Calculated properties

An O atom (bonded to 2 In and 2 Zn; 3.26 Å from the defect) at an O vacancy holding two H (charge 0; as two H on metals; the missing O was bonded to 2 In and 1 Zn; nearest metals Zn at 1.8 Å, In at 1.9 Å, In at 2.4 Å, In at 3.1 Å and Zn at 3.6 Å) in In-Zn-O in the amorphous phase (In:Zn at. ratio 1:2) was studied in r²SCAN (remark: not checked against measurements; a learned potential made the glass; with the core hole its sign may differ), where its initial-state O 1s binding-energy shift (relative to its element's mean in the defect-free film) equals 0.47 eV and its initial-state O 1s binding-energy shift (relative to the same atom without the defect) equals 0.18 eV.